compound  theory  shortest distance across the interface [Å]  potential step due to the interface dipole [eV]
magnesium germanide (110) (Fm-3m) covered by iron palladium (100) (P4/mmm), lattice match 2  r2SCAN+rVV10  2.62  0.582